DFT results

Formula; Symmetry; System; Theory; Density of states within about 0.4 eV of the Fermi level [states/eV per atom]
Cu2Zr2P3; P-1, #2; -; HISS; 0.266
Ru3BiO6; R3, #146; neutral H_{i} center, 30 atoms per supercell; PBEsol; 0.581